Simulation summary

[r²SCAN+rVV10//rev-vdW-DF2] dissociation of adsorbed RhCl3 into adsorbed RhCl2 and Cl on Rh(211) (remark: the same calculation in rev-vdW-DF2 missed its lab check; it probably has a faster way to split; the slab's lower magnetic state isn't used): activation barrier from the adsorbed reactant = 0.02 eV, energy of the transition state relative to the gas-phase reactant = -6.68 eV
[r²SCAN ΔSCF on r²SCAN+rVV10 geometries] bare monoclinic HfO2(-111), C atom (in C9H24HfN3; bonded to 2 H, N and C; one of 3 alike) of the adsorbed product of the step Hf(NEtMe)4 → Hf(NEtMe)3* + NEtMe*, coverage 0.76 per nm² (remark: not checked against measurements; the product may have lower forms): core-level C 1s binding-energy shift (relative to C bonded to 2 H, N and C in gaseous Hf(NEtMe)4) = 0.17 eV, initial-state part of the C 1s shift (relative to C bonded to 2 H, N and C in gaseous Hf(NEtMe)4) = 1.11 eV, final-state (screening) part of the C 1s shift (relative to C bonded to 2 H, N and C in gaseous Hf(NEtMe)4) = -0.94 eV
[BEEF-vdW on rev-vdW-DF2 geometries] SiO2(101) (α-cristobalite, 4.9 single Si-OH/nm²), ordered monolayer of the silanetriol C11H26O3Si (O-H* + R-Si(OH)3 → O-Si(OH)2R* + H2O, R = undecyl) (remark: this kind of calculation missed its lab check; the silanes aren't cross-linked): packing density with the lowest energy per molecule (out of 2.45 and 4.9) = 2.45 molecules/nm²
[r²SCAN+rVV10] borophosphosilicate glass with a 3:2:14 molar ratio of boron to phosphorus to silicon (model composition Si28B6P4O75), reaction P=O + NH3 → P(NH2)-OH of one molecule with one P=O bond, selected typical bond: 1.45 Å, bonds from target P to O: 1.45, 1.57, 1.57 and 1.60 Å, coordination of the double-bond O: 1 P (remark: this method missed its lab check on reaction energies; the glass is a bond-switching model): reaction energy (from the free gas and the empty glass, negative if favourable) = 0.66 eV